Calculated properties

Task: estimate the PBE0-D3(BJ) result for gaseous HfCl4(PH3).
Answer: dipole moment μ 4.46 D, ε_HOMO -8.53 eV, calculated H-L gap 6.55 eV, zero-point vibrational energy 82.9 kJ mol⁻¹, standard molar entropy at 298 K 445 J/(mol K) and harmonic vibrational frequency of the most intense IR band 373 cm^-1

Task: estimate the HSE06 on r2SCAN geometries result for an H atom (neighbours Ga at 1.54 Å (which has 3 O), In at 1.94 Å (5 O); nearest O at 2.50 and 2.62 Å; H at 2.02 Å) at an O vacancy holding two H (charge 0; as two H on metals; the missing O was bonded to 1 In and 2 Ga; nearest metals Ga at 1.9 Å, Ga at 2.0 Å, In at 2.3 Å, In at 3.2 Å and Ga at 3.2 Å) in amorphous In-Ga-O with In:Ga = 3:1 (remark: such values missed their lab check, which had only other elements; a learned potential made the glass).
Answer: ²H quadrupolar coupling constant (C_Q) 0.108 MHz and quadrupolar asymmetry 0.08

Q: What does rev-vdW-DF2 give for ring-opening reaction of cyclo[C(C)CCHCHCHCH]* to adsorbed CCHCHCHCHCC over Ru(10-15)?
A: The dTS(C–C) of the breaking bond is 2.04 angstrom, the TS imaginary mode frequency with a frozen slab (absolute value) is 366 cm^-1, the net atomic Bader charges summed over the adsorbate in the transition state is -1.25 e and the ZPE correction to the forward barrier is -0.06 eV.

Task: estimate the RPBE//rev-vdW-DF2 result for the reaction Al(N(CH3)2)3Br* → Al(N(CH3)2)3* + Br* on Al/Sc-terminated Al3Sc(111).
Answer: forward activation barrier from the adsorbed reactant 0.31 eV

Task: estimate the DD-RSH-CAM result for Y on the Al site (YAl) in monoclinic InAl7N8 in Cm (ordered alloy, Wyckoff position 2a, coordinated by 4 N at an average distance of 1.91 Å).
Answer: luminescence band width at 300 K for capture of an electron by the defect with charge +1 0.54 eV

Q: What does rev-vdW-DF2 give for CH3NC(CH3)NCH2* on Al/Ni-terminated NiAl(110) (remark: this method missed its lab check)?
A: The adsorption energy, with more negative values meaning stronger binding is -2.40 eV and the formation energy relative to CH4(g), NH3(g) and H2(g) is 3.74 eV.

Q: What does BEEF-vdW on rev-vdW-DF2 geometries give for an ordered monolayer of the thiol C8H18S (R-SH → RS* + H*, R = octyl, H* on a surface anion) on bare rutile TiO2(110) (5.23 molecules/nm², 2 per cell) (remark: not checked against measurements; sensitive to the slab's thickness; not every molecule is bonded to the surface; protons moved, so the layer isn't quite the equation's product)?
A: The energy of reaction per attached molecule starting from the unfunctionalised substrate and the gas (negative if downhill) is -0.77 eV.

Task: estimate the CCSD(T)//ωB97X-D3(BJ) result for the electron-induced loss of a singly charged chlorine cation from gas-phase GaClI2 leaving neutral GaI2 and 2 free electrons (remark: not checked against measurements).
Answer: 0 K thermochemical threshold energy 16.90 eV